Relaxed structures from a DFT study of these cases, among others:
- a bilayer of boron phosphide on WSSe (S-W-Se from the bottom) in AbA Bc stacking; sites lettered from the bottom, anions in capitals, strained to a common lattice
- a bilayer of boron phosphide on WSSe (S-W-Se from the bottom) in AbA Ca stacking; sites lettered from the bottom, anions in capitals, strained to a common lattice
- a bilayer of boron phosphide on WSSe (S-W-Se from the bottom) midway between AbA Bc and AbA Ca stacking; sites lettered from the bottom, anions in capitals, strained to a common lattice
- a bilayer of boron phosphide on WSSe (S-W-Se from the bottom) in AbA Ab stacking; sites lettered from the bottom, anions in capitals, strained to a common lattice
- a bilayer of boron phosphide on WSSe (S-W-Se from the bottom) sliding from AbA Bc to AbA Ca stacking; sites lettered from the bottom, anions in capitals, strained to a common lattice
- a bilayer of boron phosphide on WSSe (S-W-Se from the bottom) with its upper layer shifted 1/6 of the cell's long diagonal from AbA Ab stacking; sites lettered from the bottom, anions in capitals, strained to a common lattice
- a bilayer of boron phosphide on WSSe (S-W-Se from the bottom) with its upper layer shifted 5/12 of the cell's long diagonal from AbA Ab stacking; sites lettered from the bottom, anions in capitals, strained to a common lattice
- a bilayer of boron phosphide on WSSe (S-W-Se from the bottom) with its upper layer shifted 7/12 of the cell's long diagonal from AbA Ab stacking; sites lettered from the bottom, anions in capitals, strained to a common lattice

They can include metastable forms, forms that only their symmetry keeps from distorting, and reference structures, such as a clean host or a free molecule. Many lattices were held, and may come from another functional.

A free-standing sheet (1 S, 1 Se and 1 W atoms), relaxed in r2SCAN+rVV10:
3
Lattice="2.7858 -1.6084 0 2.7858 1.6084 0 0 0 18" pbc="T T F"
S 0 0 7.377
W 1.857 0 8.916
Se 0 0 10.623

A free-standing sheet (1 B and 1 P atoms), relaxed in r2SCAN+rVV10:
2
Lattice="2.7858 -1.6084 0 2.7858 1.6084 0 0 0 14" pbc="T T F"
P 0 0 7
B 1.857 0 7

A free-standing sheet (1 B, 1 P, 1 S, 1 Se and 1 W atoms), relaxed in r2SCAN+rVV10:
5
Lattice="2.7858 -1.6084 0 2.7858 1.6084 0 0 0 21" pbc="T T F"
S 0 0 6.973
W 1.857 0 8.512
Se 0 0 10.221
P 0 0 14.037
B 1.857 0 14.035

A free-standing sheet (1 B, 1 P, 1 S, 1 Se and 1 W atoms), relaxed in r2SCAN+rVV10 with the layers' lateral shift held:
5
Lattice="2.7858 -1.6084 0 2.7858 1.6084 0 0 0 21" pbc="T T F"
S 0.001 0 7.041
W 1.857 0 8.58
Se 5.571 0 10.289
P 0.929 0 13.963
B 2.785 0 13.964

A free-standing sheet (1 B, 1 P, 1 S, 1 Se and 1 W atoms), relaxed in r2SCAN+rVV10:
5
Lattice="2.7858 -1.6084 0 2.7858 1.6084 0 0 0 21" pbc="T T F"
S 0 0 7.162
W 1.857 0 8.701
Se 0 0 10.411
P 1.857 0 13.873
B 3.714 0 13.875

A free-standing sheet (1 B, 1 P, 1 S, 1 Se and 1 W atoms), relaxed in r2SCAN+rVV10 with the layers' lateral shift held:
5
Lattice="2.7858 -1.6084 0 2.7858 1.6084 0 0 0 21" pbc="T T F"
S 5.57 0 7.127
W 1.857 0 8.666
Se 0.001 0 10.375
P 2.321 0 13.901
B 4.179 0 13.904

A free-standing sheet (1 B, 1 P, 1 S, 1 Se and 1 W atoms), relaxed in r2SCAN+rVV10 with the layers' lateral shift held:
5
Lattice="2.7858 -1.6084 0 2.7858 1.6084 0 0 0 21" pbc="T T F"
S 5.57 0 7.072
W 1.857 0 8.611
Se 0.001 0 10.32
P 2.786 0 13.967
B 4.643 0 13.969

A free-standing sheet (1 B, 1 P, 1 S, 1 Se and 1 W atoms), relaxed in r2SCAN+rVV10 with the layers' lateral shift held:
5
Lattice="2.7858 -1.6084 0 2.7858 1.6084 0 0 0 21" pbc="T T F"
S 5.571 0 7.03
W 1.857 0 8.569
Se 0.001 0 10.278
P 3.25 0 14.007
B 5.107 0 14.008

A free-standing sheet (1 B, 1 P, 1 S, 1 Se and 1 W atoms), relaxed in r2SCAN+rVV10:
5
Lattice="2.7858 -1.6084 0 2.7858 1.6084 0 0 0 21" pbc="T T F"
S 0 0 7.02
W 1.857 0 8.559
Se 0 0 10.268
B 0 0 14.015
P 3.714 0 14.015

A free-standing sheet (1 B, 1 P, 1 S, 1 Se and 1 W atoms), relaxed in r2SCAN+rVV10 with the layers' lateral shift held:
5
Lattice="2.7858 -1.6084 0 2.7858 1.6084 0 0 0 21" pbc="T T F"
S 0 0 7.006
W 1.857 0 8.545
Se 0 0 10.254
B 0.929 0 14.015
P 4.642 0 14.015

A free-standing sheet (1 S, 1 Se and 1 W atoms), relaxed in rev-vdW-DF2:
3
Lattice="2.7895 -1.6105 0 2.7895 1.6105 0 0 0 18" pbc="T T F"
S 0 0 7.363
W 1.86 0 8.913
Se 0 0 10.637

A free-standing sheet (1 B, 1 P, 1 S, 1 Se and 1 W atoms), relaxed in rev-vdW-DF2:
5
Lattice="2.7895 -1.6105 0 2.7895 1.6105 0 0 0 21" pbc="T T F"
S 0 0 7.002
W 1.86 0 8.552
Se 0 0 10.278
P 0 0 13.982
B 1.86 0 13.987

A free-standing sheet (1 B, 1 P, 1 S, 1 Se and 1 W atoms), relaxed in rev-vdW-DF2 with the layers' lateral shift held:
5
Lattice="2.7895 -1.6105 0 2.7895 1.6105 0 0 0 21" pbc="T T F"
S 0.001 0 7.067
W 1.859 0 8.616
Se -0.001 0 10.344
P 0.931 0 13.914
B 2.789 0 13.919

A free-standing sheet (1 B, 1 P, 1 S, 1 Se and 1 W atoms), relaxed in rev-vdW-DF2:
5
Lattice="2.7895 -1.6105 0 2.7895 1.6105 0 0 0 21" pbc="T T F"
S 0 0 7.192
W 1.86 0 8.741
Se 0 0 10.469
P 1.86 0 13.82
B 3.719 0 13.825

A free-standing sheet (1 B, 1 P, 1 S, 1 Se and 1 W atoms), relaxed in rev-vdW-DF2 with the layers' lateral shift held:
5
Lattice="2.7895 -1.6105 0 2.7895 1.6105 0 0 0 21" pbc="T T F"
S 5.578 0 7.154
W 1.86 0 8.704
Se 0.001 0 10.432
P 2.324 0 13.852
B 4.185 0 13.856

A free-standing sheet (1 B, 1 P, 1 S, 1 Se and 1 W atoms), relaxed in rev-vdW-DF2 with the layers' lateral shift held:
5
Lattice="2.7895 -1.6105 0 2.7895 1.6105 0 0 0 21" pbc="T T F"
S 5.578 0 7.096
W 1.86 0 8.645
Se 0.001 0 10.372
P 2.789 0 13.924
B 4.649 0 13.926

A free-standing sheet (1 B, 1 P, 1 S, 1 Se and 1 W atoms), relaxed in rev-vdW-DF2 with the layers' lateral shift held:
5
Lattice="2.7895 -1.6105 0 2.7895 1.6105 0 0 0 21" pbc="T T F"
S 5.578 0 7.05
W 1.86 0 8.6
Se 0.001 0 10.326
P 3.254 0 13.969
B 5.114 0 13.97

A free-standing sheet (1 B, 1 P, 1 S, 1 Se and 1 W atoms), relaxed in rev-vdW-DF2:
5
Lattice="2.7895 -1.6105 0 2.7895 1.6105 0 0 0 21" pbc="T T F"
S 0 0 7.038
W 1.86 0 8.588
Se 0 0 10.314
B 0 0 13.98
P 3.719 0 13.981

A free-standing sheet (1 B, 1 P, 1 S, 1 Se and 1 W atoms), relaxed in rev-vdW-DF2 with the layers' lateral shift held:
5
Lattice="2.7895 -1.6105 0 2.7895 1.6105 0 0 0 21" pbc="T T F"
S 0 0 7.032
W 1.86 0 8.582
Se 5.578 0 10.308
B 0.93 0 13.97
P 4.649 0 13.968

A free-standing sheet (1 S, 1 Se and 1 W atoms), relaxed in optB86b-vdW:
3
Lattice="2.7894 -1.6105 0 2.7894 1.6105 0 0 0 18" pbc="T T F"
S 0 0 7.363
W 1.86 0 8.913
Se 0 0 10.637

A free-standing sheet (1 B, 1 P, 1 S, 1 Se and 1 W atoms), relaxed in optB86b-vdW:
5
Lattice="2.7894 -1.6105 0 2.7894 1.6105 0 0 0 21" pbc="T T F"
S 0 0 7.001
W 1.86 0 8.551
Se 0 0 10.277
P 0 0 13.984
B 1.86 0 13.988

A free-standing sheet (1 B, 1 P, 1 S, 1 Se and 1 W atoms), relaxed in optB86b-vdW with the layers' lateral shift held:
5
Lattice="2.7894 -1.6105 0 2.7894 1.6105 0 0 0 21" pbc="T T F"
S 0.001 0 7.066
W 1.859 0 8.616
Se 5.578 0 10.343
P 0.93 0 13.916
B 2.789 0 13.92

A free-standing sheet (1 B, 1 P, 1 S, 1 Se and 1 W atoms), relaxed in optB86b-vdW:
5
Lattice="2.7894 -1.6105 0 2.7894 1.6105 0 0 0 21" pbc="T T F"
S 0 0 7.191
W 1.86 0 8.741
Se 0 0 10.469
P 1.86 0 13.821
B 3.719 0 13.825

A free-standing sheet (1 B, 1 P, 1 S, 1 Se and 1 W atoms), relaxed in optB86b-vdW with the layers' lateral shift held:
5
Lattice="2.7894 -1.6105 0 2.7894 1.6105 0 0 0 21" pbc="T T F"
S 5.577 0 7.154
W 1.86 0 8.703
Se 0.001 0 10.431
P 2.324 0 13.853
B 4.184 0 13.857

A free-standing sheet (1 B, 1 P, 1 S, 1 Se and 1 W atoms), relaxed in optB86b-vdW with the layers' lateral shift held:
5
Lattice="2.7894 -1.6105 0 2.7894 1.6105 0 0 0 21" pbc="T T F"
S 5.577 0 7.095
W 1.86 0 8.645
Se 0.001 0 10.371
P 2.789 0 13.925
B 4.649 0 13.927

A free-standing sheet (1 B, 1 P, 1 S, 1 Se and 1 W atoms), relaxed in optB86b-vdW with the layers' lateral shift held:
5
Lattice="2.7894 -1.6105 0 2.7894 1.6105 0 0 0 21" pbc="T T F"
S 5.578 0 7.05
W 1.86 0 8.6
Se 0.001 0 10.326
P 3.254 0 13.97
B 5.114 0 13.971

A free-standing sheet (1 B, 1 P, 1 S, 1 Se and 1 W atoms), relaxed in optB86b-vdW:
5
Lattice="2.7894 -1.6105 0 2.7894 1.6105 0 0 0 21" pbc="T T F"
S 0 0 7.038
W 1.86 0 8.588
Se 0 0 10.314
B 0 0 13.98
P 3.719 0 13.981

A free-standing sheet (1 B, 1 P, 1 S, 1 Se and 1 W atoms), relaxed in optB86b-vdW with the layers' lateral shift held:
5
Lattice="2.7894 -1.6105 0 2.7894 1.6105 0 0 0 21" pbc="T T F"
S 0 0 7.031
W 1.86 0 8.58
Se 5.578 0 10.307
B 0.93 0 13.973
P 4.649 0 13.97

A free-standing sheet (1 B, 1 P, 1 S, 1 Se and 1 W atoms), relaxed in LDA:
5
Lattice="2.759 -1.5929 0 2.759 1.5929 0 0 0 21" pbc="T T F"
S 0 0 7.047
W 1.839 0 8.58
Se 0 0 10.288
P 0 0 13.921
B 1.839 0 13.932

A free-standing sheet (1 B, 1 P, 1 S, 1 Se and 1 W atoms), relaxed in LDA with the layers' lateral shift held:
5
Lattice="2.759 -1.5929 0 2.759 1.5929 0 0 0 21" pbc="T T F"
S 0.001 0 7.114
W 1.839 0 8.646
Se 0 0 10.355
P 0.92 0 13.849
B 2.758 0 13.86

A free-standing sheet (1 B, 1 P, 1 S, 1 Se and 1 W atoms), relaxed in LDA:
5
Lattice="2.759 -1.5929 0 2.759 1.5929 0 0 0 21" pbc="T T F"
S 0 0 7.247
W 1.839 0 8.78
Se 0 0 10.491
P 1.839 0 13.74
B 3.679 0 13.749

A free-standing sheet (1 B, 1 P, 1 S, 1 Se and 1 W atoms), relaxed in LDA with the layers' lateral shift held:
5
Lattice="2.759 -1.5929 0 2.759 1.5929 0 0 0 21" pbc="T T F"
S 5.517 0 7.207
W 1.839 0 8.74
Se 0.001 0 10.45
P 2.299 0 13.777
B 4.139 0 13.785

A free-standing sheet (1 B, 1 P, 1 S, 1 Se and 1 W atoms), relaxed in LDA with the layers' lateral shift held:
5
Lattice="2.759 -1.5929 0 2.759 1.5929 0 0 0 21" pbc="T T F"
S 5.517 0 7.137
W 1.839 0 8.67
Se 0.001 0 10.378
P 2.759 0 13.868
B 4.598 0 13.874

A free-standing sheet (1 B, 1 P, 1 S, 1 Se and 1 W atoms), relaxed in LDA with the layers' lateral shift held:
5
Lattice="2.759 -1.5929 0 2.759 1.5929 0 0 0 21" pbc="T T F"
S 5.517 0 7.079
W 1.839 0 8.612
Se 0.001 0 10.32
P 3.219 0 13.934
B 5.058 0 13.937

A free-standing sheet (1 B, 1 P, 1 S, 1 Se and 1 W atoms), relaxed in LDA:
5
Lattice="2.759 -1.5929 0 2.759 1.5929 0 0 0 21" pbc="T T F"
S 0 0 7.062
W 1.839 0 8.596
Se 0 0 10.303
B 0 0 13.954
P 3.679 0 13.952

A free-standing sheet (1 B, 1 P, 1 S, 1 Se and 1 W atoms), relaxed in LDA with the layers' lateral shift held:
5
Lattice="2.759 -1.5929 0 2.759 1.5929 0 0 0 21" pbc="T T F"
S 0.001 0 7.066
W 1.84 0 8.599
Se 5.517 0 10.307
B 0.92 0 13.93
P 4.598 0 13.923

A free-standing sheet (1 B, 1 P, 1 S, 1 Se and 1 W atoms), relaxed in r2SCAN+rVV10 with the layers' lateral shift held:
5
Lattice="2.7858 -1.6084 0 2.7858 1.6084 0 0 0 21" pbc="T T F"
S 2.785 1.608 7.041
W 1.857 0 8.58
Se 0.001 0 10.289
P 2.786 0.402 13.963
B 4.643 0.403 13.963
